{"formula": "bare Mo(110) surface against a hydroxylated ZrO2(-111) surface of the monoclinic phase, with 4.5 bridging OH per nm²", "case": "initial uptake of MoO2Cl2 after the inhibitor acetylacetone (enol) (100 Pa; a layer with a one-molecule gap in each cell wherever it stays), precursor at 10 Pa", "xc": "transition-state theory on rev-vdW-DF2//r2SCAN+rVV10 (no better than guessing on published processes)", "remark": "this method missed its lab check on sticking probabilities; first steps on ideal surfaces, not a film's selectivity; this approach missed its lab check on selectivity; uptake on Mo(110) may be too high; uptake on ZrO2 is rough", "log10 of the uptake rate ratio of Mo(110) to ZrO2 at 250 °C": 0.0, "log10 of the uptake rate ratio of Mo(110) to ZrO2 at 400 °C": 0.0}